aqueous-phase rupture of the Si–O linkage by the OH⁻ ion in titanium silicate modeled as the cluster SiF$_{3}$-OTi(OH)$_{3}$, 3 additional explicit H₂O, etchant at 1 mol L⁻¹, associative reaction path by PBE0-D3(BJ)/SMD//B3LYP-D4 (remark: this method missed its lab check; in ωB97M-V/SMD it lies below a neighboring minimum, so is no barrier from that side; includes the metal's uptake of water; the metal may hold too few waters; forms with a further bridge, which can be much lower, were left out) => Gibbs energy of the third transition state relative to the separated reactants (H transfer, 25 °C) -25.9 kJ/mol
Si–N bond cleavage in the silicon nitride cluster model Si(NHSiH$_{3}$)$_{2}$(NH$_{2}$)-NHSiH$_{3}$ by HF with HCl in aqueous solution, reactants plus 3 explicit H2O, preformed etchant complex conc. 1 M, associative mechanism by r2SCAN-D4/SMD//B3LYP-D4 (remark: this method missed its lab check) => Gibbs energy of the third transition state relative to the separated reactants (Si-N breaks, 25 °C) -49.6 kJ/mol, Gibbs energy of the product complex relative to the separated reactants (25 °C) -111.4 kJ/mol
HF-mediated aqueous cleavage of the Si-O bond of SiF-O at one corner of the Si$_{6}$O$_{9}$ triangular-prism cluster, on its lateral edge, with H at the remaining corners (SiO$_{2}$ model), 3 additional explicit H₂O, etchant at 1 mol L⁻¹, associative reaction path by PBE0-D3(BJ)/SMD//B3LYP-D4 (remark: this method missed its lab check; in ωB97M-V/SMD it lies below a neighboring minimum, so is no barrier from that side) => Gibbs energy of the third transition state relative to the separated reactants (H transfer, 25 °C) 53.7 kJ/mol
the aqueous cleavage of the Ti-O bond of TiF3-OSi(OH)3 (a cluster model of a silicate of Ti) by HCl, 3 further explicit waters, etchant at 1 mol/L, its parts already together, a path on which the metal first binds the new group by ωB97M-V/SMD//B3LYP-D4 (remark: this method missed its lab check; no saddle was found, so a constrained structure stands in for it; includes the metal's uptake of water; the metal may hold too few waters; forms with a further bridge, which can be much lower, were left out) => Gibbs energy of the third transition state relative to the separated reactants (Ti-O breaks, 25 °C) 5.8 kJ/mol